Calculated properties

- wurtzite gallium(III) nitride, Fe_i, charge +3, spin 5/2, about C3v symmetry, nucleus: Ga with 4 N at 1.93 to 2.02 Å, 4.21 Å from the atom with the most spin, mean of 3 alike: DD-PBE0 on HSE06 geometries CQ(⁶⁹Ga) 22.9 MHz, N↑ − N↓ in the atom's Voronoi cell 0.006 electrons